r2SCAN meta-GGA predicts that As substituting for Ge in HfRh6Ge3P in P-6m2 (1 in 9) has a substitution energy of 0.14 eV.